Computed values

crystal & symmetry & system & method & remark & result \\
\hline
BaAg$_{2}$SiSe$_{2}$Te$_{2}$ & No. 5 & - & LDA & - & orientationally averaged effective hole mass (harmonic average) 0.370 m_0 \\
trimanganese silicide & No. 123 & - & PBEsol+DMFT & - & maximum dynamically screened moment of a d shell in the paramagnetic state 1.780 μ_B; largest equal-time local magnetic moment of any d shell 2.477 μ_B \\
B2 CoAl & Pm-3m & Ir substituting for Al, 1 in 16 & HSE06 & - & near-Fermi-level density of states (DOS, window half-width ≈ 0.4 eV) 0.278 states/eV per atom \\
C38-type manganese aluminum germanide & - & Co replacing Al, 1 in 8 & PBEsol+SOC & - & near-Fermi-level density of states (DOS, window half-width ≈ 0.4 eV) 0.492 states/eV per atom; total spin magnetic moment of the cell 18.05 μ_B; maximum local spin moment 2.112 μ_B; maximum on-site orbital magnetic moment (absolute value) 0.093 μ_B \\
intermetallic PtCu$_{3}$ & No. 194 & (0001) surface, 4.2 Å film & r2SCAN+SOC & - & surface formation energy 1.62 J/m² \\
intermetallic Ca$_{2}$IrPdZn & No. 44 & (100) surface, 8.3 Å film & r2SCAN-L & doubtful: it includes the strain energy of another functional's geometry & surface formation energy 1.07 J/m² \\
Cu2In2Sb & C2/m & (100) surface, 4.3 Å film & HSE06 & doubtful: it includes the strain energy of another functional's geometry & surface formation energy 0.56 J/m² \\
IrNi2Sb6 & P-31m & (11-20) surface, 6.6 Å film & r²SCAN & - & mean NN distance 2.528 angstrom; film thickness measured between the outermost atomic centers 5.399 angstrom; shortest interatomic distance 2.501 angstrom \\